Relaxed structures from a DFT study of these cases:
- a 2-atom Nb cluster on TiN(111), with a full layer of NH in the places of the next N
- a single Nb adatom on TiN(111), with a full layer of NH in the places of the next N
- a 3-atom Nb cluster on TiN(111), with a full layer of NH in the places of the next N
- a 4-atom Nb cluster on TiN(111), with a full layer of NH in the places of the next N
- a 5-atom Nb cluster on TiN(111), with a full layer of NH in the places of the next N
- a 6-atom Nb cluster on TiN(111), with a full layer of NH in the places of the next N

They can include metastable forms and reference structures, such as a clean host or a free molecule. Learned potentials proposed many of the starting structures, and made any amorphous part.

A slab (H12N48Nb2O12Ti48), relaxed in r2SCAN+rVV10 with the first 48 atoms held:
122
Lattice="10.3475 0 0 -5.1737 8.9612 0 0 0 28.9" pbc="T T F"
O 1.725 0 2
O 6.898 0 2
O -0.862 1.494 2
O 4.311 1.494 2
O 1.725 2.987 2
O 6.898 2.987 2
O -0.862 4.481 2
O 4.311 4.481 2
O -3.449 5.974 2
O 1.725 5.974 2
O -0.862 7.468 2
O 4.311 7.468 2
Ti 3.449 0 2.95
Ti 8.623 0 2.95
Ti 0.862 1.494 2.95
Ti 6.036 1.494 2.95
Ti -1.725 2.987 2.95
Ti 3.449 2.987 2.95
Ti 0.862 4.481 2.95
Ti 6.036 4.481 2.95
Ti -1.725 5.974 2.95
Ti 3.449 5.974 2.95
Ti -4.312 7.468 2.95
Ti 0.862 7.468 2.95
N 0 0 4.17
N 5.174 0 4.17
N 2.587 1.494 4.17
N 7.761 1.494 4.17
N 0 2.987 4.17
N 5.174 2.987 4.17
N -2.587 4.481 4.17
N 2.587 4.481 4.17
N 0 5.974 4.17
N 5.174 5.974 4.17
N -2.587 7.468 4.17
N 2.587 7.468 4.17
Ti 1.725 0 5.389
Ti 6.898 0 5.389
Ti -0.862 1.494 5.389
Ti 4.311 1.494 5.389
Ti 1.725 2.987 5.389
Ti 6.898 2.987 5.389
Ti -0.862 4.481 5.389
Ti 4.311 4.481 5.389
Ti -3.449 5.974 5.389
Ti 1.725 5.974 5.389
Ti -0.862 7.468 5.389
Ti 4.311 7.468 5.389
N 3.453 0.006 6.608
N 8.624 0.004 6.611
N 0.86 1.488 6.609
N 6.034 1.502 6.618
N 3.45 2.988 6.618
N 8.615 2.986 6.612
N 0.863 4.481 6.609
N 6.041 4.476 6.618
N -1.723 5.972 6.607
N 3.455 5.97 6.608
N -4.309 7.461 6.609
N 0.865 7.478 6.609
Ti 5.181 0.017 7.838
Ti 2.578 1.486 7.824
Ti 7.749 1.49 7.828
Ti -0.01 2.983 7.811
Ti -2.574 4.484 7.846
Ti 2.587 4.494 7.826
Ti 0.003 5.989 7.833
Ti 5.176 5.961 7.84
Ti -2.575 7.478 7.82
Ti 2.598 7.458 7.821
Ti 5.178 2.993 7.855
Ti 5.175 8.949 7.851
N -0.84 1.496 9.049
N 4.31 1.499 9.043
N 1.731 2.982 9.041
N -0.85 4.476 9.04
N 4.306 4.481 9.04
N 1.723 5.997 9.035
N -0.867 7.475 9.033
N 4.307 7.464 9.038
N -3.456 8.944 9.041
N 6.893 0.033 9.064
N 6.901 2.981 9.078
N 6.888 5.937 9.059
Ti 3.429 2.975 10.247
Ti 0.83 4.49 10.208
Ti 3.43 6.032 10.216
Ti -4.291 7.45 10.226
Ti 0.873 7.474 10.229
Ti -1.766 8.909 10.218
Ti 0.916 1.476 10.32
Ti -1.676 2.974 10.28
Ti -1.716 5.969 10.264
Ti 3.461 8.955 10.274
Ti 6.031 1.57 10.387
Ti 6.039 4.406 10.365
N 0.018 2.993 11.348
N -2.518 4.497 11.348
N 5.179 8.923 11.344
N 2.56 1.476 11.426
N 7.831 1.467 11.356
N 0.015 5.991 11.351
N -2.589 7.445 11.352
N 2.582 7.477 11.357
N 5.126 0.032 11.514
N 2.541 4.534 11.503
N 5.145 5.933 11.521
N 5.718 2.971 11.983
H 1.878 4.854 12.228
H 5.323 6.606 12.277
H 0.132 8.316 12.266
H 0.055 0.051 12.355
H 7.9 1.439 12.369
H 0.08 3.003 12.361
H -2.456 4.536 12.361
H -0.071 5.952 12.365
H -2.606 7.457 12.368
H 2.572 7.51 12.373
Nb 4.144 1.613 12.473
Nb 4.241 4.328 12.503
H 6.535 2.988 12.616
H 3.865 2.966 13.916

A slab (H12N48Nb2O12Ti48, net moment 1 μB), relaxed in RPBE with the first 48 atoms held:
122
Lattice="10.3475 0 0 -5.1737 8.9612 0 0 0 28.9" pbc="T T F"
O 1.725 0 2
O 6.898 0 2
O -0.862 1.494 2
O 4.311 1.494 2
O 1.725 2.987 2
O 6.898 2.987 2
O -0.862 4.481 2
O 4.311 4.481 2
O -3.449 5.974 2
O 1.725 5.974 2
O -0.862 7.468 2
O 4.311 7.468 2
Ti 3.449 0 2.95
Ti 8.623 0 2.95
Ti 0.862 1.494 2.95
Ti 6.036 1.494 2.95
Ti -1.725 2.987 2.95
Ti 3.449 2.987 2.95
Ti 0.862 4.481 2.95
Ti 6.036 4.481 2.95
Ti -1.725 5.974 2.95
Ti 3.449 5.974 2.95
Ti -4.312 7.468 2.95
Ti 0.862 7.468 2.95
N 0 0 4.17
N 5.174 0 4.17
N 2.587 1.494 4.17
N 7.761 1.494 4.17
N 0 2.987 4.17
N 5.174 2.987 4.17
N -2.587 4.481 4.17
N 2.587 4.481 4.17
N 0 5.974 4.17
N 5.174 5.974 4.17
N -2.587 7.468 4.17
N 2.587 7.468 4.17
Ti 1.725 0 5.389
Ti 6.898 0 5.389
Ti -0.862 1.494 5.389
Ti 4.311 1.494 5.389
Ti 1.725 2.987 5.389
Ti 6.898 2.987 5.389
Ti -0.862 4.481 5.389
Ti 4.311 4.481 5.389
Ti -3.449 5.974 5.389
Ti 1.725 5.974 5.389
Ti -0.862 7.468 5.389
Ti 4.311 7.468 5.389
N 3.444 0.004 6.639
N 8.621 0 6.641
N 0.851 1.499 6.643
N 6.039 1.499 6.642
N 3.45 2.986 6.641
N 0.856 4.48 6.642
N 3.459 5.967 6.643
N -4.308 7.462 6.642
N 0.868 7.465 6.639
N 8.615 2.988 6.654
N 6.041 4.474 6.654
N -1.724 5.975 6.655
Ti 2.566 1.501 7.894
Ti 7.758 1.482 7.899
Ti -0.019 3 7.909
Ti 5.165 2.979 7.899
Ti -2.585 4.483 7.923
Ti 2.575 4.476 7.873
Ti 0.016 5.977 7.888
Ti 5.194 5.965 7.908
Ti -2.593 7.483 7.888
Ti 2.603 7.453 7.894
Ti 5.175 8.949 7.873
Ti -0.002 8.959 7.863
N 1.705 0.007 9.115
N 4.306 1.483 9.108
N 9.462 1.52 9.138
N 1.715 2.996 9.114
N -0.87 4.494 9.133
N 4.346 4.473 9.138
N -3.434 5.974 9.133
N 1.74 5.961 9.115
N -0.87 7.455 9.12
N 4.324 7.463 9.114
N 1.718 8.952 9.108
N 6.899 2.988 9.154
Ti 3.462 0.035 10.307
Ti 0.854 1.464 10.319
Ti 3.429 2.983 10.349
Ti 0.911 4.474 10.326
Ti 3.428 5.952 10.319
Ti 0.886 7.497 10.307
Ti 6.006 7.506 10.326
Ti 3.455 8.942 10.349
Ti 6.016 1.459 10.366
Ti -1.713 5.995 10.351
Ti 8.558 3.007 10.478
Ti 6.086 4.435 10.478
N 10.337 0.003 11.481
N 7.746 1.412 11.469
N 2.562 1.491 11.472
N 5.11 2.933 11.469
N 2.594 4.473 11.481
N 2.597 7.445 11.472
N -0.005 8.953 11.461
N -0.021 3.021 11.673
N 0.062 6.003 11.659
N 5.213 5.973 11.673
N -2.593 7.536 11.659
N 7.479 3.993 12.127
H 0.476 2.49 12.408
H 4.505 6.138 12.408
H 0.642 6.447 12.396
H -2.497 8.26 12.396
H 10.311 0.026 12.502
H 7.734 1.309 12.484
H 2.636 1.536 12.492
H 5.027 2.872 12.484
H 2.627 4.463 12.502
H 2.599 7.531 12.492
H -0.027 8.914 12.481
Nb -0.94 4.594 12.641
Nb -3.312 5.964 12.641
H 7.06 3.268 12.74

A slab (H12N48Nb2O12Ti48, net moment 0.6 μB), relaxed in PBEsol with the first 48 atoms held:
122
Lattice="10.3475 0 0 -5.1737 8.9612 0 0 0 28.9" pbc="T T F"
O 1.725 0 2
O 6.898 0 2
O -0.862 1.494 2
O 4.311 1.494 2
O 1.725 2.987 2
O 6.898 2.987 2
O -0.862 4.481 2
O 4.311 4.481 2
O -3.449 5.974 2
O 1.725 5.974 2
O -0.862 7.468 2
O 4.311 7.468 2
Ti 3.449 0 2.95
Ti 8.623 0 2.95
Ti 0.862 1.494 2.95
Ti 6.036 1.494 2.95
Ti -1.725 2.987 2.95
Ti 3.449 2.987 2.95
Ti 0.862 4.481 2.95
Ti 6.036 4.481 2.95
Ti -1.725 5.974 2.95
Ti 3.449 5.974 2.95
Ti -4.312 7.468 2.95
Ti 0.862 7.468 2.95
N 0 0 4.17
N 5.174 0 4.17
N 2.587 1.494 4.17
N 7.761 1.494 4.17
N 0 2.987 4.17
N 5.174 2.987 4.17
N -2.587 4.481 4.17
N 2.587 4.481 4.17
N 0 5.974 4.17
N 5.174 5.974 4.17
N -2.587 7.468 4.17
N 2.587 7.468 4.17
Ti 1.725 0 5.389
Ti 6.898 0 5.389
Ti -0.862 1.494 5.389
Ti 4.311 1.494 5.389
Ti 1.725 2.987 5.389
Ti 6.898 2.987 5.389
Ti -0.862 4.481 5.389
Ti 4.311 4.481 5.389
Ti -3.449 5.974 5.389
Ti 1.725 5.974 5.389
Ti -0.862 7.468 5.389
Ti 4.311 7.468 5.389
N 3.444 0.004 6.595
N 0.852 1.498 6.598
N 6.039 1.499 6.595
N 3.449 2.985 6.597
N 8.616 2.987 6.608
N 0.857 4.48 6.596
N 6.04 4.475 6.608
N -1.724 5.975 6.608
N 3.458 5.967 6.598
N 0.868 7.465 6.595
N 6.038 7.463 6.596
N 3.447 8.96 6.597
Ti 2.568 1.499 7.82
Ti 7.756 1.481 7.819
Ti -0.017 3.002 7.831
Ti 5.165 2.976 7.819
Ti -2.586 4.482 7.84
Ti 2.579 4.475 7.804
Ti 0.017 5.973 7.81
Ti 5.195 5.967 7.83
Ti -2.596 7.482 7.81
Ti 2.6 7.454 7.82
Ti -0.001 8.96 7.791
Ti 5.173 8.952 7.804
N 1.706 0.009 9.012
N 4.306 1.485 9.006
N 9.463 1.513 9.031
N 1.715 2.992 9.011
N 6.896 2.982 9.038
N -0.869 4.493 9.016
N 4.34 4.471 9.031
N -3.435 5.975 9.016
N 1.742 5.963 9.012
N -0.866 7.462 9.01
N 4.32 7.462 9.011
N 1.719 8.953 9.006
Ti 3.461 0.035 10.175
Ti 0.854 1.464 10.192
Ti 6.017 1.46 10.233
Ti 3.429 2.98 10.218
Ti 0.91 4.473 10.188
Ti -1.706 6.006 10.194
Ti 3.428 5.953 10.192
Ti 0.887 7.496 10.176
Ti 6.006 7.506 10.188
Ti 3.453 8.94 10.218
Ti 8.565 2.992 10.308
Ti 6.069 4.433 10.308
N 7.746 1.42 11.31
N 2.562 1.488 11.32
N 5.117 2.938 11.31
N 2.59 4.472 11.323
N 2.594 7.443 11.32
N -0.006 8.951 11.303
N 5.165 8.96 11.323
N -0.027 3.022 11.486
N 0.049 6.003 11.47
N 5.218 5.969 11.486
N -2.586 7.525 11.47
N 7.486 4.005 11.879
H 0.475 2.48 12.219
H 4.498 6.132 12.22
H 0.611 6.473 12.217
H -2.46 8.246 12.216
H 10.32 0.013 12.348
H 7.753 1.334 12.331
H 2.646 1.534 12.342
H 5.039 2.901 12.331
H 2.612 4.464 12.348
H 2.592 7.539 12.342
H -0.027 8.915 12.327
Nb -0.957 4.595 12.422
Nb -3.303 5.949 12.422
H 7.058 3.264 12.478

A slab (H12N48Nb2O12Ti48, net moment 2 μB), relaxed in RPBE with the first 48 atoms held:
122
Lattice="10.3475 0 0 -5.1737 8.9612 0 0 0 28.9" pbc="T T F"
O 1.725 0 2
O 6.898 0 2
O -0.862 1.494 2
O 4.311 1.494 2
O 1.725 2.987 2
O 6.898 2.987 2
O -0.862 4.481 2
O 4.311 4.481 2
O -3.449 5.974 2
O 1.725 5.974 2
O -0.862 7.468 2
O 4.311 7.468 2
Ti 3.449 0 2.95
Ti 8.623 0 2.95
Ti 0.862 1.494 2.95
Ti 6.036 1.494 2.95
Ti -1.725 2.987 2.95
Ti 3.449 2.987 2.95
Ti 0.862 4.481 2.95
Ti 6.036 4.481 2.95
Ti -1.725 5.974 2.95
Ti 3.449 5.974 2.95
Ti -4.312 7.468 2.95
Ti 0.862 7.468 2.95
N 0 0 4.17
N 5.174 0 4.17
N 2.587 1.494 4.17
N 7.761 1.494 4.17
N 0 2.987 4.17
N 5.174 2.987 4.17
N -2.587 4.481 4.17
N 2.587 4.481 4.17
N 0 5.974 4.17
N 5.174 5.974 4.17
N -2.587 7.468 4.17
N 2.587 7.468 4.17
Ti 1.725 0 5.389
Ti 6.898 0 5.389
Ti -0.862 1.494 5.389
Ti 4.311 1.494 5.389
Ti 1.725 2.987 5.389
Ti 6.898 2.987 5.389
Ti -0.862 4.481 5.389
Ti 4.311 4.481 5.389
Ti -3.449 5.974 5.389
Ti 1.725 5.974 5.389
Ti -0.862 7.468 5.389
Ti 4.311 7.468 5.389
N 3.45 0 6.644
N 8.629 0 6.642
N 0.862 1.494 6.644
N 6.041 1.491 6.641
N -1.725 2.993 6.641
N 3.446 2.982 6.642
N 0.858 4.484 6.641
N 6.031 4.478 6.64
N -1.728 5.98 6.642
N 3.449 5.969 6.641
N -4.312 7.467 6.644
N 0.867 7.47 6.64
Ti 0.013 0 7.897
Ti 5.175 0 7.893
Ti 2.58 1.482 7.897
Ti 7.771 1.498 7.883
Ti -0.001 2.989 7.894
Ti 5.172 2.976 7.883
Ti 2.578 4.474 7.883
Ti 7.751 4.488 7.883
Ti -0.002 5.986 7.883
Ti 5.173 5.973 7.892
Ti -2.594 7.479 7.897
Ti 2.597 7.464 7.883
N 6.91 0 9.118
N -0.858 1.497 9.12
N 4.312 1.488 9.12
N 1.72 2.985 9.12
N 6.898 2.987 9.119
N -0.868 4.491 9.118
N 4.306 4.471 9.118
N 1.725 5.974 9.119
N 6.893 5.976 9.12
N -0.862 7.473 9.12
N 4.316 7.465 9.12
N 1.724 0 9.15
Ti 3.501 0 10.345
Ti 8.607 0 10.343
Ti 0.836 1.538 10.348
Ti 3.457 3.001 10.343
Ti -1.716 5.958 10.342
Ti 6.011 7.423 10.344
Ti 6.041 1.496 10.373
Ti 8.618 2.989 10.372
Ti 0.863 4.486 10.372
Ti 6.036 4.475 10.373
Ti 3.445 5.971 10.373
Ti 0.867 7.465 10.373
N 5.196 0 11.474
N 7.758 1.495 11.47
N -0.011 3.006 11.475
N 5.177 2.989 11.47
N 2.587 4.484 11.47
N 7.761 4.478 11.47
N 0.003 5.973 11.47
N 5.163 5.955 11.474
N 2.584 7.466 11.47
N 10.297 -0.001 11.64
N 2.613 1.537 11.64
N -2.564 7.429 11.641
H 9.584 0.003 12.385
H 2.966 2.156 12.386
H -2.204 6.805 12.379
H 7.736 1.511 12.491
H 0 2.986 12.496
H 5.2 3 12.49
H 2.584 4.511 12.491
H 7.758 4.451 12.491
H 0.027 5.962 12.491
H 5.181 5.982 12.495
H 2.563 7.451 12.49
H -0.009 8.959 12.495
Nb 1.724 0.002 12.699
Nb -3.443 8.947 15.079

A slab (H12N48Nb2O12Ti48, net moment 2.1 μB), relaxed in PBEsol with the first 48 atoms held:
122
Lattice="10.3475 0 0 -5.1737 8.9612 0 0 0 28.9" pbc="T T F"
O 1.725 0 2
O 6.898 0 2
O -0.862 1.494 2
O 4.311 1.494 2
O 1.725 2.987 2
O 6.898 2.987 2
O -0.862 4.481 2
O 4.311 4.481 2
O -3.449 5.974 2
O 1.725 5.974 2
O -0.862 7.468 2
O 4.311 7.468 2
Ti 3.449 0 2.95
Ti 8.623 0 2.95
Ti 0.862 1.494 2.95
Ti 6.036 1.494 2.95
Ti -1.725 2.987 2.95
Ti 3.449 2.987 2.95
Ti 0.862 4.481 2.95
Ti 6.036 4.481 2.95
Ti -1.725 5.974 2.95
Ti 3.449 5.974 2.95
Ti -4.312 7.468 2.95
Ti 0.862 7.468 2.95
N 0 0 4.17
N 5.174 0 4.17
N 2.587 1.494 4.17
N 7.761 1.494 4.17
N 0 2.987 4.17
N 5.174 2.987 4.17
N -2.587 4.481 4.17
N 2.587 4.481 4.17
N 0 5.974 4.17
N 5.174 5.974 4.17
N -2.587 7.468 4.17
N 2.587 7.468 4.17
Ti 1.725 0 5.389
Ti 6.898 0 5.389
Ti -0.862 1.494 5.389
Ti 4.311 1.494 5.389
Ti 1.725 2.987 5.389
Ti 6.898 2.987 5.389
Ti -0.862 4.481 5.389
Ti 4.311 4.481 5.389
Ti -3.449 5.974 5.389
Ti 1.725 5.974 5.389
Ti -0.862 7.468 5.389
Ti 4.311 7.468 5.389
N 3.449 0 6.597
N 8.628 0 6.595
N 0.862 1.494 6.597
N 6.04 1.492 6.594
N -1.725 2.992 6.594
N 3.447 2.983 6.595
N 0.858 4.483 6.594
N 6.032 4.478 6.594
N -1.727 5.979 6.595
N 3.449 5.97 6.594
N -4.312 7.468 6.597
N 0.867 7.47 6.594
Ti 0.011 0 7.815
Ti 5.176 0 7.813
Ti 2.581 1.485 7.815
Ti 7.768 1.498 7.806
Ti -0.001 2.99 7.814
Ti 5.173 2.978 7.807
Ti 2.58 4.476 7.806
Ti 7.753 4.486 7.807
Ti -0.001 5.984 7.807
Ti 5.173 5.972 7.813
Ti -2.592 7.477 7.815
Ti 2.595 7.464 7.807
N 1.724 0 9.037
N 6.907 0 9.014
N -0.86 1.498 9.012
N 4.314 1.49 9.012
N 1.72 2.987 9.012
N 6.898 2.987 9.015
N -0.867 4.489 9.014
N 4.307 4.473 9.014
N 1.725 5.974 9.015
N 6.894 5.974 9.012
N -0.86 7.472 9.012
N 4.314 7.464 9.012
Ti 3.504 0 10.201
Ti 8.606 0 10.208
Ti 0.835 1.541 10.203
Ti 6.041 1.496 10.235
Ti 3.458 3.002 10.208
Ti 8.618 2.99 10.235
Ti 0.862 4.486 10.235
Ti 6.036 4.475 10.235
Ti -1.715 5.958 10.208
Ti 3.445 5.971 10.235
Ti 6.009 7.421 10.201
Ti 0.867 7.465 10.235
N 5.191 0 11.312
N 7.758 1.494 11.309
N -0.009 3.002 11.312
N 5.176 2.989 11.309
N -2.586 4.479 11.31
N 2.588 4.483 11.309
N 0.001 5.973 11.31
N 5.165 5.96 11.312
N 2.585 7.467 11.309
N 10.29 0 11.444
N 2.616 1.543 11.444
N -2.56 7.422 11.446
H 9.599 0.004 12.22
H 2.958 2.144 12.219
H -2.21 6.815 12.213
H 7.74 1.509 12.333
H 0.015 2.961 12.336
H 5.197 2.997 12.333
H 2.583 4.507 12.333
H 7.757 4.455 12.333
H 0.024 5.964 12.333
H 5.194 6.006 12.335
H 2.567 7.453 12.333
H -0.038 8.96 12.335
Nb 1.723 0.002 12.469
Nb -3.446 8.957 14.789

A slab (H12N48Nb3O12Ti48), relaxed in r2SCAN+rVV10 with the first 48 atoms held:
123
Lattice="10.3475 0 0 -5.1737 8.9612 0 0 0 28.9" pbc="T T F"
O 1.725 0 2
O 6.898 0 2
O -0.862 1.494 2
O 4.311 1.494 2
O 1.725 2.987 2
O 6.898 2.987 2
O -0.862 4.481 2
O 4.311 4.481 2
O -3.449 5.974 2
O 1.725 5.974 2
O -0.862 7.468 2
O 4.311 7.468 2
Ti 3.449 0 2.95
Ti 8.623 0 2.95
Ti 0.862 1.494 2.95
Ti 6.036 1.494 2.95
Ti -1.725 2.987 2.95
Ti 3.449 2.987 2.95
Ti 0.862 4.481 2.95
Ti 6.036 4.481 2.95
Ti -1.725 5.974 2.95
Ti 3.449 5.974 2.95
Ti -4.312 7.468 2.95
Ti 0.862 7.468 2.95
N 0 0 4.17
N 5.174 0 4.17
N 2.587 1.494 4.17
N 7.761 1.494 4.17
N 0 2.987 4.17
N 5.174 2.987 4.17
N -2.587 4.481 4.17
N 2.587 4.481 4.17
N 0 5.974 4.17
N 5.174 5.974 4.17
N -2.587 7.468 4.17
N 2.587 7.468 4.17
Ti 1.725 0 5.389
Ti 6.898 0 5.389
Ti -0.862 1.494 5.389
Ti 4.311 1.494 5.389
Ti 1.725 2.987 5.389
Ti 6.898 2.987 5.389
Ti -0.862 4.481 5.389
Ti 4.311 4.481 5.389
Ti -3.449 5.974 5.389
Ti 1.725 5.974 5.389
Ti -0.862 7.468 5.389
Ti 4.311 7.468 5.389
N 8.623 0 6.607
N 0.856 1.503 6.612
N 6.03 1.483 6.611
N 3.449 2.987 6.607
N 8.618 2.99 6.609
N 0.862 4.486 6.609
N 6.041 4.477 6.609
N -1.724 5.974 6.622
N 3.461 5.974 6.612
N -4.306 7.47 6.609
N 0.862 7.462 6.609
N -1.73 8.958 6.609
Ti 2.592 1.497 7.814
Ti 7.765 1.489 7.814
Ti 5.168 2.989 7.814
Ti 2.587 4.474 7.814
Ti 7.748 4.458 7.841
Ti 0.026 5.974 7.842
Ti -2.6 7.49 7.842
Ti 2.587 7.473 7.814
Ti 5.168 8.958 7.814
Ti -0.02 3.021 7.859
Ti 5.213 5.974 7.859
Ti -0.02 8.927 7.859
N 4.287 1.472 9.042
N 9.46 1.515 9.042
N 1.718 3.019 9.042
N -0.871 4.495 9.044
N 4.342 4.47 9.042
N -3.433 5.974 9.044
N -0.871 7.453 9.044
N 4.342 7.478 9.042
N 1.718 8.929 9.042
N 1.713 0.02 9.052
N 6.886 2.967 9.052
N 1.748 5.974 9.052
Ti -1.725 5.973 10.132
Ti 0.85 1.515 10.204
Ti 6.023 1.471 10.205
Ti 3.474 5.974 10.204
Ti 3.401 0.004 10.315
Ti 8.623 0 10.257
Ti 3.448 2.987 10.257
Ti 8.574 2.983 10.316
Ti 6.056 4.436 10.316
Ti 0.889 4.521 10.315
Ti 0.89 7.428 10.315
Ti -4.29 7.511 10.315
N 10.315 0.044 11.347
N 7.738 1.442 11.347
N 2.564 1.544 11.347
N 5.141 2.942 11.347
N 2.642 4.474 11.347
N 2.642 7.474 11.347
N -0.004 2.993 11.486
N 5.181 5.974 11.486
N -0.003 8.956 11.487
N 7.552 4.119 11.836
N 0.417 5.974 11.836
N -2.796 7.829 11.836
H 5.486 0.54 12.304
H 0.314 2.445 12.3
H 4.548 5.976 12.3
H 10.251 0.077 12.362
H 7.744 1.37 12.362
H 2.57 1.616 12.363
H 5.075 2.912 12.362
H 2.702 4.436 12.362
H 2.701 7.515 12.363
H 7.154 3.43 12.517
Nb -0.918 4.577 12.55
Nb -3.338 5.974 12.55
H 1.214 5.975 12.516
Nb -0.917 7.372 12.549
H -3.193 8.519 12.516

A slab (H12N48Nb3O12Ti48, net moment 2.6 μB), relaxed in r2SCAN+rVV10 with the first 48 atoms held:
123
Lattice="10.3475 0 0 -5.1737 8.9612 0 0 0 28.9" pbc="T T F"
O 1.725 0 2
O 6.898 0 2
O -0.862 1.494 2
O 4.311 1.494 2
O 1.725 2.987 2
O 6.898 2.987 2
O -0.862 4.481 2
O 4.311 4.481 2
O -3.449 5.974 2
O 1.725 5.974 2
O -0.862 7.468 2
O 4.311 7.468 2
Ti 3.449 0 2.95
Ti 8.623 0 2.95
Ti 0.862 1.494 2.95
Ti 6.036 1.494 2.95
Ti -1.725 2.987 2.95
Ti 3.449 2.987 2.95
Ti 0.862 4.481 2.95
Ti 6.036 4.481 2.95
Ti -1.725 5.974 2.95
Ti 3.449 5.974 2.95
Ti -4.312 7.468 2.95
Ti 0.862 7.468 2.95
N 0 0 4.17
N 5.174 0 4.17
N 2.587 1.494 4.17
N 7.761 1.494 4.17
N 0 2.987 4.17
N 5.174 2.987 4.17
N -2.587 4.481 4.17
N 2.587 4.481 4.17
N 0 5.974 4.17
N 5.174 5.974 4.17
N -2.587 7.468 4.17
N 2.587 7.468 4.17
Ti 1.725 0 5.389
Ti 6.898 0 5.389
Ti -0.862 1.494 5.389
Ti 4.311 1.494 5.389
Ti 1.725 2.987 5.389
Ti 6.898 2.987 5.389
Ti -0.862 4.481 5.389
Ti 4.311 4.481 5.389
Ti -3.449 5.974 5.389
Ti 1.725 5.974 5.389
Ti -0.862 7.468 5.389
Ti 4.311 7.468 5.389
N 8.622 0.015 6.61
N 0.862 1.497 6.607
N 6.037 1.491 6.611
N -1.725 2.996 6.619
N 3.452 2.98 6.606
N 0.864 4.481 6.609
N 6.038 4.481 6.62
N -1.725 5.966 6.619
N 3.452 5.982 6.606
N -4.31 7.471 6.611
N 0.862 7.464 6.607
N -1.726 8.946 6.61
Ti 0.002 0.004 7.829
Ti 2.587 1.474 7.829
Ti 0.006 2.992 7.836
Ti 5.179 2.971 7.836
Ti 2.595 4.481 7.81
Ti 0.006 5.97 7.836
Ti 5.179 5.99 7.836
Ti 2.587 7.488 7.829
Ti 0.002 8.958 7.829
Ti 7.754 1.527 7.858
Ti 7.755 4.481 7.874
Ti -2.594 7.434 7.858
N 6.894 0.01 9.043
N 4.31 1.475 9.04
N 1.737 2.985 9.035
N 4.308 4.481 9.03
N 1.737 5.976 9.035
N 4.31 7.487 9.04
N -3.453 8.952 9.043
N -0.865 1.514 9.054
N 6.891 2.995 9.078
N -0.857 4.481 9.068
N 6.891 5.966 9.078
N -0.865 7.447 9.054
Ti 8.631 0.006 10.24
Ti 3.424 2.972 10.232
Ti 5.956 4.481 10.213
Ti 3.424 5.99 10.232
Ti -1.717 8.955 10.24
Ti 6.007 1.443 10.253
Ti 0.871 1.488 10.273
Ti -1.683 3.007 10.317
Ti 0.897 4.481 10.269
Ti -1.682 5.955 10.317
Ti -4.341 7.518 10.253
Ti 0.871 7.473 10.273
N 2.592 1.477 11.345
N 2.609 4.481 11.341
N 2.592 7.485 11.345
N -0.009 0.02 11.361
N 0.08 2.964 11.354
N 0.08 5.997 11.354
N -0.009 8.941 11.361
N 7.748 1.512 11.498
N 5.126 2.949 11.457
N 5.126 6.013 11.457
N -2.599 7.449 11.498
N -2.044 4.481 11.874
H 7.991 0.909 12.291
H 4.474 3.001 12.253
H 4.474 5.959 12.253
H -2.356 8.053 12.291
H -0.005 0.011 12.377
H 2.575 1.518 12.361
H 0.124 2.927 12.368
H 2.584 4.481 12.357
H 0.124 6.035 12.368
H 2.575 7.444 12.361
H -0.005 8.95 12.377
H -1.201 4.481 12.463
Nb 6.835 3.176 12.576
Nb 6.835 5.785 12.576
Nb 6.27 4.481 14.786
